Computed values

[HSE06 on r²SCAN geometries] amorphous phase of InGaZnO4 (3 K/ps quench), O atom (bonded to 2 In, 1 Ga and 1 Zn; 3.27 Å from the defect) at an O vacancy holding one H (charge +1; as H on metal; the missing O was bonded to 1 In, 1 Ga and 1 Zn; nearest metals In at 1.7 Å, Ga at 2.1 Å, Zn at 2.2 Å, Zn at 2.8 Å and Ga at 3.0 Å) (remark: such values missed their lab check; a learned potential made the glass): ¹⁷O quadrupole coupling constant (C_Q) = -3.34 MHz
[ωB97M-V//r²SCAN+rVV10] amorphous SiO2 with 4.1 F/nm², ligand transfer F* + AlCl(CH3)2 → CH3* + AlFCl(CH3), which hands CH3 to a top Si atom (originally bonded to 3 O and 1 F), surface area of 1.45 nm² per cell (remark: not checked against measurements; one patch of a glass that a learned potential made): reactant adsorption energy before reaction (negative means binding) = -0.82 eV, ΔE (separated reactants → separated products) = -0.56 eV, reaction energy to the adsorbed products, referenced to the separated reactants, excluding desorption = -1.34 eV, E_des of the gaseous product = 0.78 eV